Computed values

Compound & Symmetry & System & Method & Result \\
\hline
PtTi$_{2}$ScN & I4/mcm & - & r2SCAN+rVV10 & formation energy from the elements -1.46 eV per atom \\
AlGaLa & P-6m2 & - & r2SCAN meta-GGA & room-temperature resistivity 42.3 μΩ cm \\
TiHfZn$_{2}$N$_{4}$ & I-4 & - & r2SCAN meta-GGA & density 6.77 g/cm^3; decomposition energy (negative if stable) 49 meV per atom; cohesive energy per atom 5.21 eV per atom \\
Bi$_{2}$PbPo$_{2}$Te$_{2}$ & R-3m & - & optB86b-vdW & density 8.72 g/cm^3; decomposition energy (negative if stable) 21 meV per atom \\
RuTiGe & Ima2 & - & r2SCAN meta-GGA & width of the energy window where the principal components of Re ε differ in sign 0.00 eV; CIELAB chroma C*$_{ab}$ 1; CIELAB L* 80; a* 1; b* component in CIE L*a*b* color space -1; smallest principal value of ħω_p 1.24 eV \\
GaPtMg$_{2}$ & Fm-3m & - & r2SCAN meta-GGA & density 7.85 g/cm^3; decomposition energy (negative if stable) 193 meV per atom; cohesive energy per atom 3.50 eV per atom; electronic DOS g(E$_{F}$) 0.32 per eV per atom \\
tetragonal Mo$_{5}$Si$_{3}$ & - & - & r2SCAN meta-GGA & width of the energy window where the principal components of Re ε differ in sign 0.00 eV; CIELAB chroma C*$_{ab}$ 4; CIELAB L* 78; a* 2; b* component in CIE L*a*b* color space -3; smallest principal value of ħω_p 3.29 eV \\
ZrIBr & P-3m1 & temperature: 300 & r2SCAN+rVV10 & four-phonon (4ph) share of scattering among the phonons responsible for heat transport at 300 K from the Peierls–Boltzmann equation in r2SCAN 4 %; phonon mean free path at which the normalized cumulative κ$_{L}$ reaches 0.5 (BTE with r2SCAN, T = 300 K) 75.1 nm \\
ScAcO$_{3}$ & R-3c & - & HSE06 hybrid DFT & calculated direct band gap 5.74 eV \\
HfLu$_{2}$Rb$_{2}$O$_{6}$ & C2/m & - & r2SCAN+rVV10 & density 7.11 g/cm^3; cohesive energy per atom 6.40 eV per atom \\
PON & Pna2$_{1}$ & - & HSE06 hybrid DFT & calculated E$_{g}$ 6.72 eV \\
InAsO$_{4}$·H$_{2}$O & P-1 & - & r2SCAN+rVV10 & formation energy from the elements -1.47 eV per atom \\
Ba2ZrSnO6 & Fm-3m & - & r2SCAN meta-GGA & formation energy from the elements -3.06 eV per atom \\
AcTlTe$_{2}$ & P6$_{3}$/mmc & - & r2SCAN, of the electrons alone, at long wavelengths & optical birefringence 0.081; index of refraction 2.750 \\
NaNbMoO6 & Pc & - & r2SCAN meta-GGA & formation energy from the elements -2.43 eV per atom \\
NbPdSi & Pnma & - & r2SCAN+rVV10 & ⟨σ$_{abs}$⟩/V over the 700–1350 nm band for a small sphere in H₂O 4.2 μm² per μm³; ⟨σ$_{abs}$⟩/V over the 400–700 nm band for a small sphere in H₂O 13.0 μm² per μm³ \\
Ca$_{2}$P$_{2}$O$_{7}$ & C2/m & - & r2SCAN meta-GGA & phonon frequency with the largest IR intensity 1077 cm^-1; band strength A of the most intense infrared absorption 1778 km/mol per formula unit; ΣI_IR/V (all modes) 58.72 km/mol per Å³; ratio of strongest-line to total infrared intensity (I$_{max}$/I$_{tot}$) 21 %; frequency of the highest optical mode at q = 0 neglecting LO–TO splitting 1105 cm^-1 \\
PbTl$_{7}$Ba & I4mm & - & r2SCAN meta-GGA & V/N 32.5 Å³ per atom \\
chalcopyrite AlLiTe$_{2}$ & - & - & r2SCAN+rVV10 & pressure coefficient of the mean refractive index 14.48 10⁻³ per GPa; largest stress-optical coefficient 40.8 per TPa; highest AO figure of merit for longitudinal acoustic waves 11.64 10⁻¹⁵ s³/kg; maximum Brillouin figure of merit n⁷p²/(ρv) 297.5 10⁻⁹ m² s/kg \\
PbB2S4 & I422 & temperature: 300 & Boltzmann equation in PET-MAD, on a structure that the potential relaxed and DFT didn't & direction-averaged lattice thermal conductivity at 300 K from the phonon BTE with a machine-learning interatomic potential 5.70 W/mK; BTE-calculated κ$_{latt}$ in the direction of easiest heat flow at 300 K (ML interatomic potential) 14.43 W/mK; smallest eigenvalue of κ$_{lat}$ (ML potential, phonon BTE, T = 300 K) 1.33 W/mK; max/min LTC anisotropy at 300 K (MLIP-BTE) 10.87; κ$_{L}$,avg (300 K, isotopically pure, BTE, MLIP) 5.98 W/mK; phonon ⟨Γ/ω⟩ at 300 K (MLIP, BTE) 2.4 % \\
TaBa$_{2}$TlO$_{6}$ & Fm-3m & - & DD-r2SCANH with spin-orbit coupling & calculated E$_{g}$ 4.55 eV \\
Pd$_{2}$BaP$_{4}$ & I4/mmm & - & DFT (PBEsol) & Allen–Dynes logarithmic average frequency 15.9 meV; λ⟨ω²⟩ 235 meV² \\
LiMgIn2 & P4/mmm & - & r2SCAN meta-GGA & CIELAB chroma C*$_{ab}$ 11; a* 8; b* component in CIE L*a*b* color space -7; smallest principal value of ħω_p 7.78 eV; −ε′/ε″ (250 nm) 2.29; R at 250 nm 75 % \\
SnNaN & P6$_{3}$mc & - & r2SCAN meta-GGA & m$_{h}$* along the heaviest direction 3.15 m0; vertical energy spacing from the valence band edge to the next band below 0.92 eV; minimum energy separation to the next conduction band for states near the CBM 1.37 eV; minimum splitting between the top two valence bands near the VBM 0.46 eV; average in-plane electron effective mass (r2SCAN) 0.23 m0 \\
Li$_{2}$Si$_{5}$O$_{11}$ & C2 & - & r2SCAN+rVV10 & modulus of volume elasticity 46 GPa; shear modulus of elasticity 40 GPa; Young's modulus 93 GPa \\
YKGe$_{4}$ & R-3m & - & DFT (PBEsol) & density 4.67 g/cm^3; electronic DOS g(E$_{F}$) 0.23 per eV per atom \\
InMg$_{3}$S$_{4}$ & P4/mmm & - & r2SCAN+rVV10 & calculated E$_{g}$ 0.00 eV \\
Rb2Te5 & C2/m & - & r2SCAN, of the electrons alone, at long wavelengths & optical birefringence 1.244; index of refraction 3.438 \\
Ge$_{2}$TeO$_{6}$ & P-31m & - & HSE06 hybrid DFT & net magnetic moment μ 0.00 μB per atom \\
Sr2Au3Zn & Pmm2 & - & r2SCAN+rVV10, for the best-conducting or the mean polarisation & lowest plasmon energy for the most conductive or the average polarisation 8.04 eV \\
TeCl$_{2}$ & C2 & - & r2SCAN+D4 & formation energy from the elements -0.45 eV per atom \\
LuHS & P6$_{3}$/mmc & - & HSE06 hybrid DFT & calculated direct band gap 2.83 eV \\